DFT results

1. WMo3N4 (space group P6_3mc): PBEsol DOS within ~0.4 eV of EF 0.400 states/eV per atom
2. TiSnS2Se2, freestanding sheet: PBEsol+SOC DOS at the Fermi level 0.194 states/eV per atom
3. TaVO5 (space group P21/m), on the lattice of TaNbO5: vdW-DF-cx calculated band gap 1.2 eV
4. HfWN2 (space group P-6m2), [1-100] axis strained uniaxially by -1.5%: PET-OMat-S (machine-learned potential) strain energy Es 1.724 meV per atom, uniaxial normal stress (compression negative) -3.287 GPa
5. Cd2PH (space group P-6m2), at 6 gigapascals: AM05 calculated band gap 0.0 eV
6. lithium scandium tetrafluoride (LiScF4) (space group R-3m): vdW-DF2 (remark: doubtful) hole conductivity effective mass (directional harmonic mean) 2.696 mₑ
7. ZrTiN2 (space group P4/mmm): revPBE calculated band gap 0.0 eV
8. Al5P2As3 (space group R3m): PBEsol volume 22 Å^3/atom
9. Hf4C3N (space group Pm-3m): PBEsol DOS within ~0.2 eV of EF 0.179 states/eV per atom
10. boron arsenide (BAs) (space group P6_3mc), keeping the BP lattice: PBEsol softest optical mode frequency at q = 0 (negative if unstable) 116.9 1/cm
11. Ca2TiZrO6 (space group P4/mcc): PBEsol volume 12 Å^3/atom
12. PtAg3 (space group Pm-3m): WC volume 16 Å^3/atom